Computed values

Task: estimate the optB88-vdW result for Al2 Cu2 Ir1 Ru1 (space group Fmm2).
Answer: N(E) within ~0.2 eV of E$_F$ 0.555 states/eV per atom

Q: What does rVV10 give for TiFe2Cd (space group P4/mmm) (remark: doubtful)?
A: The lowest zone-center optical phonon frequency (negative if imaginary) is 93.58 cm⁻¹.